In experiments on Ru (hcp, P63/mmc), the work function is 4.71 eV (298 K).
Q: What does LDA on rescaled PBEsol geometries give for the (4-1-30) facet of ruthenium metal (Ru) [P6_3/mmc, #194] (unreconstructed stepped surface, (10-10) terraces with closely spaced top two planes, edge termination second lowest in PBEsol energy, with 5-fold coordinated Ru as its least coordinated atom) (remark: not checked against measurements)?
A: The workfunction is 4.8 eV.